Calculated properties

isolated neutral La–Re diatomic system, lowest electronic state found, spin-unrestricted; scalar-relativistic PBE0 (remark: unlike r2SCAN's); net number of unpaired electrons at 0.7 Å 6; net number of unpaired electrons at 0.8 Å 2